First-principles data

formula & system & functional & remark & ⁶⁷Zn quadrupole coupling constant (C_Q) [MHz] & η (EFG) \\
\hline
low-density non-crystalline InGaZnO4 (mass density 5.24 g/cm³) & Zn atom (bonded to 3 O; to 4 O without the defect; 2.99 Å from the defect) at interstitial H (charge -1; as a hydroxyl; nearest metals Ga at 2.4 Å, Zn at 2.5 Å, Ga at 2.6 Å, Zn at 2.6 Å and Zn at 3.0 Å) & DFT-r2SCAN & such values missed their lab check; a learned potential made the glass; metals trap two of the electrons, and in HSE06 such forms are almost never as stable as charge +1; includes a lasting rearrangement of the glass & -13.2 & 0.49 \\